Computed values

With r2SCAN+rVV10, we obtain for LuAgTe$_{2}$ (space group P$\bar{3}$m1, trigonal) an average volume per atom of 27.7 Å³ per atom.

With rev-vdW-DF2, we obtain for Si$_{2}$Te (space group Cmcm, orthorhombic) a formation energy per atom of 0.03 eV/atom.